Computed values

We ran r2SCAN on rhombohedral MgCaSe₂ in R3̄m and found that its E(VB) − E(VB−1) is 0.03 eV.